r2SCAN+rVV10 predicts that CsPrTiS4 (P21/m) has a volume of 29.0 Å³/atom.